Computed values

1. Ga2AlP2Bi (I-4m2): DFT (LDA) (remark: doubtful: it includes the strain energy of another functional's geometry) enthalpy of formation -0.22 eV/atom
2. KNa4CuO2Se (#123), +3% strain along [001], no Poisson relaxation: DFT-r2SCAN mean distance to the closest neighbouring atom 2.302 Å, shortest Cu–neighbor distance in the first coordination shell 1.796 Å, longest center-to-vertex distance in the Cu coordination polyhedron 1.796 Å
3. SrCaAuSb (F-43m): BEEF-vdW hole effective mass m_h* harmonically averaged over directions 0.138 m_e, G_VRH 21.35 GPa, Young's modulus E in the Hill approximation 53.79 GPa, elastic stiffness constant C11 83.92 GPa, elastic stiffness constant C12 13.97 GPa
4. CaPbSe2 (#166): optB88-vdW hole effective mass m_h* harmonically averaged over directions 0.282 m_e
5. AlPS3Se (#1): r2SCAN+rVV10 calculated lowest direct bandgap 2.476 eV
6. NiCu4 (I4/m), +2.4% biaxial strain in the (001) plane, other dimensions held: PET-OMAD-S (machine-learned potential) (remark: without LO-TO splitting) top zone-centre optical mode 218 1/cm
7. RbKIn2PbSn (#44): MS-PBEl atomic volume 36.9 Å³/atom
8. CuPd2In3 (#164): DFT-HSE06 calculated energy gap 0.00 eV
9. Sn2CGe (#115): DFT-r2SCAN (remark: without LO-TO splitting) top zone-centre optical mode 506 1/cm
10. MoVIr2 (#123): PET-OMat-S (machine-learned potential) G_VRH 143.6 GPa, Young's modulus E in the Hill approximation 366.5 GPa, elastic stiffness constant C11 526.5 GPa, elastic stiffness constant C12 92.46 GPa, elastic stiffness constant C13 198.3 GPa, elastic stiffness constant C33 427.3 GPa
11. GdScCu2O2Te2 (#99): DFT-PBEsol bulk modulus B 84 GPa
12. WSb2 (I4/mcm): OFR2 atomic volume 20.7 Å³/atom